crystal; case; theory; remark; result
the aqueous cleavage of the Ta-O bond of TaO(OH)2-OTaO(OH)2 (a cluster model of Ta2O5) by Cl⁻; 3 further explicit waters, etchant at 1 mol/L, an alternative to the lowest path found, a path on which the metal first binds the new group; ωB97M-V/SMD//B3LYP-D4; "this method missed its lab check; the metal has fewer neighbors than in many solids, so may react far more easily than its film; the metal may hold too few waters; ωB97M-V's barriers on metals are below measured ones; forms with a further bridge, which can be much lower, were left out"; maximum Gibbs energy rise from the reactants or any minimum to a later transition state at 25 °C 65.9 kJ/mol
aqueous oxidation of the Si-H bond of SiH2(CH3)-H (a cluster model of hydrogen-rich SiC or SiCO) by H2O2; 3 further explicit waters, etchant at 1 mol/L, an alternative to the lowest path found, multistep oxidation; DLPNO-CCSD(T)/CBS//B3LYP-D4 plus ωB97M-V/SMD solvation; this method missed its lab check; maximum Gibbs energy rise from the reactants or any minimum to a later transition state at 25 °C 149.9 kJ/mol
O-attack of NH2OH on the Si–N bond of SiF3–N(SiH3)2 (Si3N4 cluster model) in aqueous solution, cleaving that bond; 3 further explicit waters, etchant at 1 mol/L, associative path; ωB97M-V/C-PCM//B3LYP-D4; "this method missed its lab check; ωB97M-V's Si-N barriers are far below those from measured etch rates"; maximum Gibbs energy rise from the reactants or any on- or off-path minimum to a later transition state at 25 °C 57.8 kJ/mol
H2F3⁻-induced splitting of the B–O bond in the borosilicate glass model BF2-OSi(OH)3 under aqueous conditions; 3 further explicit waters, etchant at 1 mol/L, associative path; ωB97M-V/C-PCM//B3LYP-D4; this method missed its lab check; "maximum Gibbs energy rise from the reactants or any on- or off-path minimum to a later transition state at 25 °C 81.1 kJ/mol; log10 of the per-bond transition state theory rate in s⁻¹ at 25 °C in 1 M etchant -1.4"
water attack on cluster-modeled SiGe (Ge(SiH3)(OH)F-SiH3) with Ge-Si bond rupture in aqueous solution; 3 further explicit waters, in pure water, an alternative to the lowest path found, direct path with no adduct; LC-ωPBE-D3(BJ)/SMD//B3LYP-D4; "this method missed its lab check; ωB97M-V's barriers for Ge and SiGe are far above those from measured etch rates"; maximum Gibbs energy rise from the reactants or any minimum to a later transition state at 25 °C 166.6 kJ/mol
Si–O bond-breaking reaction of HF with the gallium silicate cluster SiF3-OGa(OH)2(H2O) in water; 3 further explicit waters, etchant at 1 mol/L, associative path; r2SCAN-D4/SMD//B3LYP-D4; "this method missed its lab check; the metal has fewer neighbors than in many solids, so may react far more easily than its film; the metal may hold too few waters; forms with a further bridge, which can be much lower, were left out"; "maximum Gibbs energy rise from the reactants or any minimum to a later transition state at 25 °C 34.7 kJ/mol; log10 of the per-bond transition state theory rate in s⁻¹ at 25 °C in 1 M etchant 6.7"
NH2O⁻-mediated scission of the Si–As bond in SiH2(OH)–AsH2 in water (Si:As cluster model); 3 further explicit waters, etchant at 1 mol/L, associative path; ωB97M-V/C-PCM//B3LYP-D4; this method missed its lab check; "maximum Gibbs energy rise from the reactants or any minimum to a later transition state at 25 °C 39.1 kJ/mol; log10 of the per-bond transition state theory rate in s⁻¹ at 25 °C in 1 M etchant 5.9"
the aqueous oxidation of the Si-H bond of SiH-H on an edge of a ten-atom cage cut from silicon and capped with H, as on a (100) face (a cluster model of silicon) by H2O2 with HF; 3 further explicit waters, etchant at 1 mol/L, its parts already together, one-step oxidation; ωB97M-V/C-PCM//B3LYP-D4; this method missed its lab check; "maximum Gibbs energy rise from the reactants or any minimum to a later transition state at 25 °C 146.9 kJ/mol; per-bond log10 TST rate (rate in s⁻¹) for 1 M preassociated etchant at T = 25 °C -12.9"